[optB88-vdW//rev-vdW-DF2] Ru(CH3C(CH)CHC(CH2)CH3) adsorbed on Ru(10-15) precovered with 13.3 O per nm², in-plane cell area 1.35 nm² (remark: the same calculation in rev-vdW-DF2 missed its lab check on clean surfaces; the layer rearranges into a higher form than its reference, and a lower one may exist; the search may have missed a lower arrangement of the layer; it binds differently on the clean surface): change in adsorption energy from the clean surface (positive if weaker) = 2.63 eV
[PBEsol ΔSCF on r²SCAN geometries] C [Fd-3m], As on C's site next to Be on C's site, charge +1, atom: C with 3 C at 1.52 to 1.54 Å and 1 As at 1.84 Å, 1.8 Å from the defect (remark: such values missed their lab check; one k-point can split like atoms by about 0.3 eV): core-level C 1s binding-energy shift (relative to the perfect crystal) = 0.30 eV